Simulation summary

1. hydroxylated monoclinic HfO$_2$($\bar{1}$11) surface (2.3 terminal OH/nm², 2.3 bridging OH/nm²), C atom (in C12H15HfO; bonded to 3 C and Hf; one of 2 alike) of the adsorbed product of the step O-Hf(MeCp)2(OMe)* + H2O → O-Hf(MeCp)2(OH)* + MeOH (earlier: Hf(MeCp)2Me(OMe) binds at O-H and loses Me as CH4), coverage = 0.76/nm2: r2SCAN+rVV10 (remark: the product may have lower forms) shortest bond length C-C 1.41 Å, longest bond length C-C 1.49 Å, bond length C-Hf 2.56 Å, height above the adsorbate-free surface's top heavy atom 2.6 Å
2. bare Mo(110) slab, C atom (bonded to 3 C and Ru; one of 2 alike) of intact adsorbed tricarbonyl(2,3-dimethylbutadiene)ruthenium, coverage = 0.89/nm2: r2SCAN+rVV10 (remark: at best metastable, as a reacted form is lower) shortest bond length C-C 1.42 Å, longest bond length C-C 1.50 Å, bond length C-Ru 2.22 Å, height above the adsorbate-free surface's top heavy atom 4.3 Å